Calculated properties

Boltzmann equation in r2SCAN run on CdBeSe2 (I-42d, no. 122), temperature: 300 finished: mean lattice thermal conductivity in r2SCAN at 300 K = 7.2 W/(m K), lattice thermal conductivity in its worst direction at 300 K by the Boltzmann equation in r2SCAN = 6.28 W/(m K), ratio of the best direction's lattice thermal conductivity to the worst's at 300 K by the Boltzmann equation in r2SCAN = 1.22, mean width of the phonons, as a share of their frequency, at 300 K by the Boltzmann equation in r2SCAN = 0.92 %, share of the lattice thermal conductivity that is tunnelling between modes at 300 K by the Boltzmann equation in r2SCAN = 1.54 %
r2SCAN+rVV10, from the Fermi surface run on Hg2SiF5 (P21/m) finished: mean plasma frequency = 3.44 eV